Simulation summary

Calculations on RuCo2Ni2Si10 [I4mm] (under an applied pressure of 12 GPa) with MACE-MPA-0 (machine-learned potential) yield an average volume per atom of 12.8 Å^3/atom.
With PET-OMat-S (machine-learned potential), we obtain for LiPd2FeO4 [C2/m] an average volume per atom of 11.3 Å^3/atom.